Formula & Functional & Remark & Result \\
\hline
hexagonal WSe$_2$(0001)/trigonal SnSe$_2$(0001) junction & HSE06 & this method missed its lab check & valence band discontinuity ΔE$_v$ (positive if higher in the film) 1.15 eV; conduction band discontinuity ΔE$_c$ (positive if higher in the film) 1.29 eV \\
tetragonal AgInSe$_2$(110)/cubic GaSb(110) junction & r²SCAN+rVV10 & not checked against measurements & valence band discontinuity ΔE$_v$ (positive if higher in the film) -0.89 eV; conduction band discontinuity ΔE$_c$ (positive if higher in the film) -0.85 eV \\
perovskite CaSnO$_3$(100)/cubic PbSe(110) junction & r²SCAN+rVV10 with HSE06 band edges & - & valence band discontinuity ΔE$_v$ (positive if higher in the film) -3.15 eV \\
F-43m BN(110) on Pm-3m LaAlO3(110) & r²SCAN+rVV10 with HSE06 band edges & - & valence band discontinuity ΔE$_v$ (positive if higher in the film) 1.62 eV; conduction band discontinuity ΔE$_c$ (positive if higher in the film) 2.54 eV \\
tetragonal CuGaTe$_2$(103)/tetragonal AgInS$_2$(103) junction & r²SCAN+rVV10 & not checked against measurements & valence band discontinuity ΔE$_v$ (positive if higher in the film) 0.99 eV; conduction band discontinuity ΔE$_c$ (positive if higher in the film) 0.81 eV \\
cubic KMgF$_3$(100)/cubic GaSb(100) junction & r²SCAN+rVV10 with HSE06 band edges & - & valence band discontinuity ΔE$_v$ (positive if higher in the film) -6.01 eV; conduction band discontinuity ΔE$_c$ (positive if higher in the film) 3.17 eV \\
orthorhombic CaB$_2$O$_4$(101)/cubic CdSe(100) junction & r²SCAN+rVV10 with HSE06 band edges & - & valence band discontinuity ΔE$_v$ (positive if higher in the film) -2.95 eV; conduction band discontinuity ΔE$_c$ (positive if higher in the film) 2.88 eV \\
monoclinic CaGa$_4$O$_7$(100)/rhombohedral MoS$_2$(0001) junction & r²SCAN+rVV10 with HSE06 band edges & - & valence band discontinuity ΔE$_v$ (positive if higher in the film) -1.47 eV; conduction band discontinuity ΔE$_c$ (positive if higher in the film) 1.60 eV \\